First-principles data

At the r2SCAN level, PdBeSe2 in P4_2/mmc shows an average volume per atom of 19.4 Å³ per atom.

According to r2SCAN, TiCuLaSrO6 (001) in P2/c has a surface energy σ of 1.22 J m⁻².

At the r2SCANh level, Mo8In15SbO48 in Cmm2 shows a mass density of 6.42 g/cm³ and a ΔE vs. competing phases of 44 meV per atom.

At the r2SCAN level, CrTa11Ge24 in C222 shows an E_f of -0.16 eV/atom.